Calculations on atomic selenium adsorbed on the (111) surface of Cu (Fm-3m) ((557) vicinal, no reconstruction, ⟨110⟩/{100} steps, terrace width 12.4 Å, Se at step sites 7.6 Å apart along the edge, coordination: 2 Cu_edge + 2 Cu_foot + 1 Cu_terrace) with r2SCAN+rVV10 on rescaled PBEsol geometries (remark: not checked against measurements) yield a ΔE vs. lowest-energy terrace site of -0.52 eV.

Calculations on atomic hydrogen adsorbed on the (0001) surface of Ru (P6$_{3}$/mmc) (H at a mid-terrace hcp site, coordinated to 3 terrace Ru atoms, one H every 8.1 Å along the step direction, B-type step (close-packed, triangular microfacet), unreconstructed stepped (01-19) surface with alternating A/B steps and terraces averaging 10.5 Å wide) with r2SCAN+rVV10 on rescaled PBEsol geometries (remark: not checked against measurements) yield a ΔE vs. lowest-energy terrace site of 0.09 eV.